Calculated properties

non-crystalline Ga<sub>2</sub>O<sub>3</sub>, Ga atom (bonded to 4 O; 3.40 Å from the defect) at an O vacancy (charge +2; the missing O was bonded to 3 Ga; nearest metals Ga at 2.1 Å, Ga at 2.1 Å, Ga at 2.3 Å, Ga at 2.7 Å and Ga at 3.1 Å); r²SCAN (remark: not checked against measurements; a learned potential made the glass; without the cell's charged background, about 0.2 eV higher per unit of positive charge; with the core hole its sign may differ); initial-state Ga 1s binding energy relative to the average for gallium in the defect-free film 0.25 eV; change in the atom's initial-state Ga 1s binding energy on introducing the defect 0.33 eV